Within r²SCAN, F1 Li2 Mn1 O2 (space group Cc, No. 9) is found to have a largest spin moment on one atom of 3.335 μB.
Ge3 Se4 Sn1 (space group Pm, No. 6) (-0.75% uniaxial strain along [010]) was studied in HSE06@PBE, where its theoretical smallest direct gap equals 1.353 eV.
Hg1 Pb1 S1 Se1 (space group R3m, No. 160) (at 2 GPa) was studied in HSE06@PBE, where its theoretical smallest direct gap equals 1.241 eV.
Within GGA-PBEsol, C3 Hf1 Mo1 Ta1 (space group P3m1, No. 156) (on the lattice of TaWMoC3) is found to have a theoretical band gap of 0.00 eV.
Within r²SCAN, Si5 Sn1 (space group P3m1, No. 156) (-2.4% biaxial strain in the (0001) plane) is found to have a volume of 21.5 Å³/atom.
GeSi3O8 (space group Pmmm) (+0.8% biaxial strain in the (001) plane) was studied in GGA-PBEsol, where its volume equals 8.4 Å³/atom.
Au1 Li1 O1 (space group Cmme, No. 67) was studied in GGA-PBEsol, where its hole mass (harmonic mean over directions) equals 0.386 m_e, its shear modulus (Hill average) equals 10.53 GPa, its Young's modulus (Hill average) equals 30.07 GPa, its Poisson's ratio (Hill average) equals 0.428 and its longitudinal speed of sound in a polycrystal equals 3.144 km/s.
Within PBE+rVV10L, Ti2CdSi (space group Imma) (remark: doubtful: it includes the strain energy of another functional's geometry) is found to have a formation energy of -0.25 eV/atom.